InB3Sb2As2 (Amm2) by HSE06 → volume 19.3 Å3/atom
As1 Bi1 Ca2 K2 (P4mm) by PBEsol → polycrystalline shear modulus in the Voigt-Reuss-Hill approximation 10.16 GPa, E_Hill 26.09 GPa, stiffness matrix element C11 41.39 GPa, stiffness matrix element C12 3.80 GPa, stiffness matrix element C13 14.44 GPa
L12 PtAu3 (Pm-3m) by EAM (force field) → lowest Γ-point phonon frequency excluding acoustic modes (imaginary reported as negative) 78.45 cm^-1
Cu1 N1 V1 (P4/nmm), external pressure of 12 GPa by PBEsol+DMFT → largest long-lived d-shell local moment in the paramagnetic state 0.207 μ_B, largest equal-time local magnetic moment of any d shell 1.751 μ_B, m*/m_band 1.267
Hg1 Mg2 Te4 Zn1 (Pmm2) by r2SCAN → conduction-band effective mass 0.14 m₀
Ca3N2 (P-3m1), -1.2% biaxial strain in the (10-10) plane by HSE06 → lattice parameter c 6.551 Å, theoretical density 2.879 g cm⁻³, nearest-neighbor distance averaged over all atoms 2.404 Å, minimum first-shell distance around Ca 2.333 Å, d_max from Ca to its first coordination shell 2.816 Å, strain along the (10-10) plane normal 1.722 %; vs observed: unstrained Ca3N2 (hexagonal): density = 2.63 g/cm³ (290 K)
Al6 Cu1 Ni5 (Immm) by SevenNet-0 (machine-learned potential) → polycrystalline shear modulus in the Voigt-Reuss-Hill approximation 46.75 GPa, E_Hill 124.5 GPa, max. Γ phonon freq. (computed cell) 359.9 cm^-1, energy relative to the composition-weighted average of AlCu and AlNi in their P6/mmm forms -2.186 meV per atom, VRH Poisson's ratio 0.332, longitudinal sound speed in the polycrystalline material 6.080 km s⁻¹
Ge1 Sb2 Te4 (R3m), +2% uniaxial deformation along [11-20] by r2SCAN+rVV10 → volume 31.8 Å3/atom